First-principles data

Task: estimate the r2SCAN+rVV10 result for the 180° domain wall on (110) in polar orthorhombic (Pca21) HfO2 (with the tetragonal pattern reversed and the polar layers in register).
Answer: Hf mean bond length (domain interior) 2.143 Å, Hf mean bond length (domain wall) 2.143 Å and mean Hf bond length at the transition state for domain-wall motion 2.143 Å